Calculated properties

InGaSb2(001) [zincblende (100)] with an YSb(100) overlayer was studied in r²SCAN+rVV10 (remark: this method failed a lab check: work of separation), where its work of separation equals 1.09 J m⁻².

Within DFT (r2SCAN), titanium in silver is found to have a concentration coefficient of the stacking fault energy (SFE) of 2.461 mJ/m² per at.%, a stacking fault energy of the pure metal of 18.212 mJ/m² and a volume change per dissolved impurity atom of 0.400 Å3.

Within r²SCAN+rVV10, P63/mmc Nb2AlC(0001) on P21/c TaON(100) (remark: this method failed a lab check: work of separation) is found to have a work of separation of 3.17 J m⁻².

cubic CdS(110) with a Ti2AlN(0001) overlayer was studied in r²SCAN+rVV10 (remark: this method failed a lab check: work of separation), where its work of separation equals 2.81 J m⁻².

Within DFT (r2SCAN), a-Ga0.5Y0.5O0.91N0.39/4H-SiC (remark: a learned potential made the glass) is found to have a gate dielectric density of 5.083 g/cc and an ε∞ of the gate dielectric of 4.293.

Within r²SCAN+rVV10, Tl(0001) with a NdCd(111) overlayer is found to have a work of separation of 1.75 J m⁻², a smallest cross-interface atomic separation of 3.08 Å and a contact potential across the interface of -1.14 eV.

BaWO4(001) on a Sb2S3(100) substrate was studied in r²SCAN+rVV10 with HSE06 band edges, where its valence band offset of BaWO4 with respect to Sb2S3 equals -2.35 eV and its conduction band offset of BaWO4 with respect to Sb2S3 equals 2.08 eV.

Within r²SCAN with HSE06 band edges, the Ti3Pt5/BP(001) interface (remark: this method failed its lab check) is found to have a Schottky barrier to the conduction band of 1.15 eV and a Schottky barrier to the valence band of 0.80 eV.

Cd(0001)/Sc2Si2O7(111) was studied in r²SCAN+rVV10 with HSE06 band edges, where its Schottky barrier to the conduction band equals 1.78 eV.

the Au5Sn/AlN(000-1) interface was studied in DFT (r2SCAN), where its interfacial energy equals 1.38 J m⁻².

substitutional N on the Si site at the NiSi(101)/Si(111) interface (0.97 x 10^14 cm^-2) was studied in DFT (r2SCAN) (remark: another sort of site lies lower; an idealized interface; this method failed its lab check), where its E_seg (from bulk Si) equals -2.35 eV, its interfacial segregation energy relative to bulk NiSi equals -3.93 eV and its change in n-type Schottky barrier height (doped − undoped) equals 0.11 eV.

Within DFT (r2SCAN), Si(001)/TiN(001) heterointerface with As atoms occupying Si sites (0.67 x 10^14 cm^-2) (remark: the reference site may not be converged; an idealized interface; this method failed its lab check) is found to have an E_seg (from bulk Si) of -1.36 eV.

Within r²SCAN+rVV10, PbFI on SnSe2 is found to have an interlayer binding energy of 10.76 meV Å⁻², an interlayer separation of 3.702 Å and an interfacial dipole step ΔV of -0.055 eV.

monoclinic HfO2(11-1) on an Ag2GeS3(100) substrate was studied in r²SCAN+rVV10 with HSE06 band edges, where its valence band offset of HfO2 with respect to Ag2GeS3 equals -1.93 eV and its conduction band offset of HfO2 with respect to Ag2GeS3 equals 2.11 eV.

Within r²SCAN+rVV10 with HSE06 band edges, C2/c ZrMo2O8(001) on R-3m Ba2NF(10-14) is found to have a valence band offset of ZrMo2O8 with respect to Ba2NF of -3.28 eV and a conduction band offset of ZrMo2O8 with respect to Ba2NF of -0.79 eV.

a-Al2O3 covered by crystalline TaAlC2, with 7 O/nm² at the interface was studied in r²SCAN with HSE06 band edges (remark: a learned potential made the glass; doubtful), where its Schottky barrier to the valence band equals 4.305 eV.

Within HSE06 + spin-orbit coupling, the interface of CdSSe (Se fraction 0.5625) with Hg0.5625Cd0.4375Se0.9375Te0.0625, (001) orientation, at the in-plane lattice constant of GaSb is found to have a conduction band offset of Hg0.5625Cd0.4375Se0.9375Te0.0625 with respect to CdS0.4375Se0.5625 of -0.718 eV, a valence band offset of CdS0.4375Se0.5625 with respect to Hg0.5625Cd0.4375Se0.9375Te0.0625 of -0.513 eV, a theoretical bandgap of CdS0.4375Se0.5625 of 1.574 eV and a theoretical bandgap of Hg0.5625Cd0.4375Se0.9375Te0.0625 of 0.343 eV.

Within r²SCAN+rVV10 with HSE06 band edges, an Al(100) contact on Cu2CdGeTe4(001) (remark: this method failed a lab check: a barrier's change between two metals on one substrate) is found to have a Schottky barrier to the conduction band of 0.09 eV and a Schottky barrier to the valence band of 0.43 eV.

a-Al2O3 covered by AgCd was studied in DFT (r2SCAN) (remark: a learned potential made the glass), where its separated-electrode WF equals 3.991 eV and its unrelaxed interfacial separation energy per unit area equals 0.658 J m⁻².

Within r²SCAN+rVV10, Te3SeO8(001) with a VNi3(112) overlayer (remark: this method failed a lab check: work of separation) is found to have a work of separation of 2.48 J m⁻².

Within r²SCAN+rVV10, PtSeS on WSTe (remark: unreliable, as it has next to no gap) is found to have an interlayer binding energy of 16.94 meV Å⁻², an interlayer separation of 3.61 Å and an interfacial dipole step ΔV of 0.576 eV.

P-3m1 Ni2In3(10-10) on R-3m CdCN2(01-12) was studied in r²SCAN+rVV10 (remark: this method failed a lab check: work of separation), where its work of separation equals 1.01 J m⁻².

F-43m ZnTe(110) on I-42d CdSnP2(101) was studied in r²SCAN+rVV10, where its work of separation equals 0.58 J m⁻², its smallest cross-interface atomic separation equals 2.27 Å and its interface dipole barrier equals -0.06 eV.

Within r²SCAN with HSE06's opening, amorphous SiO2/largely crystalline HfO2 with an oxide layer of 75% Ra and 25% Ta (remark: a learned potential made the glass) is found to have a theoretical band gap Eg of the slab of 4.552 eV.

Within r²SCAN+rVV10 with HSE06 band edges, a Pt(100) contact on Hg3S2Cl2(100) (remark: this method failed a lab check: a barrier's change between two metals on one substrate) is found to have a Schottky barrier to the conduction band of 0.85 eV and a Schottky barrier to the valence band of 2.23 eV.

MgF2(100) on an AlF3(01-12) substrate was studied in r²SCAN+rVV10 with HSE06 band edges, where its valence band offset of MgF2 with respect to AlF3 equals -0.26 eV and its conduction band offset of MgF2 with respect to AlF3 equals -1.37 eV.

Within r²SCAN+rVV10, Bi2Te3(0001) with a hexagonal GaN(11-20) overlayer is found to have a work of separation of 0.44 J m⁻², a min. cross-interface atomic distance of 2.90 Å and an interface dipole potential step of 0.62 eV.

Rh(001)/α-silicon nitride-type Si3N4(10−10) was studied in r²SCAN+rVV10, where its interface spacing equals 1.37 Å.

the CoZn13/Ge(111) interface was studied in r²SCAN with HSE06 band edges (remark: this method failed its lab check), where its Schottky barrier to the conduction band equals 0.70 eV and its Schottky barrier to the valence band equals -0.05 eV.

Within r²SCAN+rVV10, P63/mmc Ru(0001) on P63/mmc CaIn2P2(0001) (remark: this method failed a lab check: work of separation) is found to have a work of separation of 2.71 J m⁻².

SrZn2As2(0001) on a rhombohedral Ga2O3(0001) substrate was studied in r²SCAN+rVV10 with HSE06 band edges, where its valence band offset of SrZn2As2 with respect to Ga2O3 equals 3.05 eV and its conduction band offset of SrZn2As2 with respect to Ga2O3 equals -0.50 eV.

Within DFT (r2SCAN), the TiGa3/Ge(111) interface is found to have an interfacial energy of 1.02 J m⁻².